DFT results

formula; system; method; remark; result
gas-phase reaction HfCp2Cl2 + C6H5OH → Hf(OC6H5)CpCl2 + CpH; "second reactant: a molecular model of a phenolic hydroxyl; surface modeled: an oxidised carbon mask, or a resist"; PW6B95-D3(BJ)//ωB97X-D3(BJ); not checked against measurements; molar reaction enthalpy Δ_rH at T = 298 K 6.1 kJ/mol
the gas-phase reaction SbH2I → SbH + HI; -; ωB97M(2)//PBE0-D3(BJ); not checked against measurements; ΔH(298 K) of reaction 176.1 kJ/mol
the gas-phase protolysis In(CH3)3 + CH3OH → In(CH3O)(CH3)2 + CH4; -; CCSD(T)//ωB97X-D3(BJ); -; molar reaction enthalpy Δ_rH at T = 298 K -71.7 kJ/mol
reaction TaBr₅(g) + Si₂H₆(g) → Ta(SiH₃)Br₄(g) + SiH₃Br(g); -; r²SCAN-D4//ωB97X-D3(BJ); not checked against measurements; molar reaction enthalpy Δ_rH at T = 298 K 37.9 kJ/mol
gas-phase reaction Zr(N(CH3)2)4 → Zr(CH3NCH2)(N(CH3)2)2 + HN(CH3)2; -; r²SCAN+rVV10//PBE0-D3(BJ); not checked against measurements; enthalpy change for the reaction at 298 K 231.6 kJ/mol
the gas-phase reaction Si(OMe)3(OiPr) → SiH(OMe)3 + Me2CO; -; ωB97M(2)//PBE0-D3(BJ); not checked against measurements; ΔH(298 K) of reaction 170.3 kJ/mol
gas-phase reaction Nb(N(CH3)2)5 → Nb(N(CH3)2)4 + N(CH3)2; -; RPBE//PBE0-D3(BJ); not checked against measurements; enthalpy change for the reaction at 298 K 130.8 kJ/mol
gas-phase reaction VCl4 + H2O → VCl3(OH) + HCl; -; ωB97M(2)//PBE0-D3(BJ); not checked against measurements; ΔH(298 K) of reaction 10.8 kJ/mol
gas-phase reaction AlH2(hfac) → AlH2 + hfac; hfac: hexafluoroacetylacetonate; r²SCAN-D4//PBE0-D3(BJ); not checked against measurements; enthalpy change for the reaction at 298 K 563.8 kJ/mol
gas-phase reaction B(OMe)3 + H2S → B(OMe)2(SH) + MeOH; -; ωB97M(2)//PBE0-D3(BJ); not checked against measurements; ΔH(298 K) of reaction 68.2 kJ/mol
the gas-phase reaction TeHBr → Te + HBr; -; ωB97M-V//PBE0-D3(BJ); "not checked against measurements; spin-orbit coupling is treated only roughly"; "ΔH(298 K) of reaction 108.4 kJ/mol; ΔG (298 K, 1 bar) 79 kJ/mol; ΔG (500 K, 1 bar) 60 kJ/mol; ΔG (700 K, 1 bar) 40 kJ/mol"
the gas-phase oxidative addition Ru(CO)4 + H2O → RuH(OH)(CO)4; -; CCSD(T)//ωB97X-D3(BJ); the same calculation in ωB97M-V missed its lab check on transition metals' reaction enthalpies; molar reaction enthalpy Δ_rH at T = 298 K -30.1 kJ/mol
gas-phase reaction VBr4 + NH3 → VBr3(NH2) + HBr; -; ωB97M-V//PBE0-D3(BJ); not checked against measurements; "ΔH(298 K) of reaction 29.1 kJ/mol; ΔG (298 K, 1 bar) 23 kJ/mol; ΔG (500 K, 1 bar) 17 kJ/mol; ΔG (700 K, 1 bar) 11 kJ/mol"
gas-phase reaction GaMe2(NHiPr) → GaHMe2 + HN=CMe2; -; ωB97M-V//PBE0-D3(BJ); not checked against measurements; "ΔH(298 K) of reaction 126.1 kJ/mol; ΔG (298 K, 1 bar) 75 kJ/mol; ΔG (500 K, 1 bar) 38 kJ/mol; ΔG (700 K, 1 bar) 1 kJ/mol"
the gas-phase reaction Si(OCH3)3(CH2CH2CH3) + SiH(OSiH3)3 → SiH(OCH3)2(CH2CH2CH3) + Si(OCH3)(OSiH3)3; "second reactant: a molecular model of a hydride; surface modeled: silica"; ωB97M-V//ωB97X-D3(BJ); not checked against measurements; "molar reaction enthalpy Δ_rH at T = 298 K 1.8 kJ/mol; Δ_rG(100 °C, 1 bar) -6.2 kJ/mol; Δ_rG(200 °C, 1 bar) -7.9 kJ/mol; Δ_rG(300 °C, 1 bar) -9.5 kJ/mol; Δ_rG(400 °C, 1 bar) -11.1 kJ/mol"
gas-phase reaction Rh(CH₂CHCH₂)₃ + HCOOH → Rh(CH₂CHCH₂)₂(HCOO) + CH₃CHCH₂; -; r²SCAN-D4//ωB97X-D3(BJ); the same calculation in ωB97M-V missed its lab check on transition metals' reaction enthalpies; molar reaction enthalpy Δ_rH at T = 298 K -46.5 kJ/mol
gas-phase reaction Sn(dmap)2 + H2O → Sn(OH)(dmap) + Hdmap; dmap: 1-dimethylamino-2-propoxo; ωB97M(2)//PBE0-D3(BJ); not checked against measurements; ΔH(298 K) of reaction 46.8 kJ/mol
gas-phase reaction AlH(CH3)Br → Al(CH3)Br + H; -; r²SCAN-D4//PBE0-D3(BJ); not checked against measurements; enthalpy change for the reaction at 298 K 332.3 kJ/mol
gas-phase reaction Ga(tBu)3 → GaH(tBu)2 + Me2C=CH2; -; ωB97M-V//PBE0-D3(BJ); not checked against measurements; "ΔH(298 K) of reaction 74.1 kJ/mol; ΔG (298 K, 1 bar) 14 kJ/mol; ΔG (500 K, 1 bar) -28 kJ/mol; ΔG (700 K, 1 bar) -69 kJ/mol"
gas-phase reaction BEtCl2 → BHCl2 + C2H4; -; CCSD(T)//PBE0-D3(BJ); not checked against measurements; ΔH(298 K) of reaction 139.3 kJ/mol
the gas-phase silylation RuCl2(CO)3 + SiH4 → Ru(SiH3)Cl(CO)3 + HCl; -; ωB97M-V//ωB97X-D3(BJ); not checked against measurements; "molar reaction enthalpy Δ_rH at T = 298 K -35.3 kJ/mol; Δ_rG(100 °C, 1 bar) -37.1 kJ/mol; Δ_rG(200 °C, 1 bar) -37.3 kJ/mol; Δ_rG(300 °C, 1 bar) -37.6 kJ/mol; Δ_rG(400 °C, 1 bar) -37.9 kJ/mol"
the gas-phase reaction MoOF4 + Si(CH3)(OSiH3)3 → MoO(CH3)F3 + SiF(OSiH3)3; "second reactant: a molecular model of a methyl; surface modeled: a low-k organosilicate"; PBE0-D3(BJ)//ωB97X-D3(BJ); not checked against measurements; molar reaction enthalpy Δ_rH at T = 298 K -23.8 kJ/mol
gas-phase reaction Zn(C₂H₅)₂ + N₂H₄ → Zn(NH₂NH)(C₂H₅) + C₂H₆; -; r²SCAN-D4//ωB97X-D3(BJ); -; molar reaction enthalpy Δ_rH at T = 298 K -48.7 kJ/mol
gas-phase reaction In(NMe2)3 + H2O → In(NMe2)2(OH) + HNMe2; -; ωB97M(2)//PBE0-D3(BJ); not checked against measurements; ΔH(298 K) of reaction -27.9 kJ/mol